Simulation summary

[r2SCAN on HSE06 geometries] monoclinic ZrO2 (space group P21/c), C on O's site next to Ga on Zr's site, charge +2, spin 1/2, on the O site with 3 Zr at a mean 2.09 Å, about C1 symmetry, nucleus: Zr with 7 O at 2.05 to 2.30 Å, 3.47 Å from the atom with the most spin: ⁹¹Zr nuclear quadrupole coupling constant (NQCC) = -43.4 MHz, Voronoi spin population of the atom = 0.013 electrons